Simulation summary

At the PBEsol level, Y3Ru2Au (P4/mmm) shows an enthalpy of formation of -0.50 eV/atom.

At the PET-MAD-S 1.6 (machine-learned potential) level, LiVOsGe (F-43m) shows an atomic volume of 13.1 Å3/atom.

According to r2SCAN, HfPd5 (Cmmm) (remark: without LO-TO splitting) has a highest-frequency Γ mode without LO–TO splitting of 201 cm^-1.

At the PET-OMat-S (machine-learned potential) level, FePbF6 (R-3) shows a lowest zone-center optical phonon frequency (negative if imaginary) of 77.24 cm^-1.

According to LDA, CsNaCdO2 (C2/m) has an atomic volume of 18.5 Å3/atom.

According to HSE06+BSE, CaMgO2 (calcium magnesium dioxide) (Pmmn) ((001)-plane biaxial strain: +2.4%) has an index of refraction at 589 nm (excitons included) of 1.964.

At the r2SCAN level, ScIn3AlN5 (R3m) (remark: without LO-TO splitting) shows a highest-frequency Γ mode without LO–TO splitting of 746 cm^-1.

According to PBEsol, VGe2 (vanadium digermanide) (I4/mmm) has a resistivity ρ at 300 K of 12.7 uOhm cm.

According to r2SCAN, MgLa2SnO6 (R-3) (+2.4% strain applied along the [0001] axis) has a cell length a of 5.681 angstrom, a cell parameter along the c axis of 14.04 angstrom, a calculated density of 6.562 g/cm3, an average nearest-neighbor distance ⟨dNN⟩ of 2.123 angstrom, a minimum distance from La to its nearest neighbors of 2.376 angstrom and a longest La–neighbour distance in the first coordination sphere of 2.376 angstrom.

At the LDA level, CdSiPAs (I212121) shows an atomic volume of 21.8 Å3/atom.

According to r2SCAN+D3(BJ)-ATM, KBiSe2 (R3m) has an effective mass of electrons of 0.20 m₀.

At the r2SCAN+D3(BJ)-ATM level, MgAg2GeO4 (I-4) shows an enthalpy of formation of -1.49 eV/atom.